Compound; System; Theory; Remark; Result
adsorbed CHCCHCHCHCCH on Rh(100); -; rev-vdW-DF2; -; "net atoms-in-molecules (AIM) charge of the adsorbate -0.72 e; change in work function due to adsorption of one adsorbate per 1.16 nm² -0.75 eV; highest harmonic wavenumber of the adsorbate 3031 1/cm"
cyclo[CCH2CH2CHCHCH2CH2CH] on Ir(211) + 3.7 O/nm²; 1.09 nm² cell; rev-vdW-DF2; -; "net atoms-in-molecules (AIM) charge of the adsorbate -0.01 e; adsorption-induced work function change -1.25 eV; highest harmonic wavenumber of the adsorbate 3025 1/cm"
MoO2I2 adsorbed on Mo(110) precovered with 14.3 Al per nm²; 1.12 nm² cell; rev-vdW-DF2; it may split as it lands; "net atoms-in-molecules (AIM) charge of the adsorbate -4.09 e; adsorption-induced work function change 0.00 eV; highest harmonic wavenumber of the adsorbate 542 1/cm"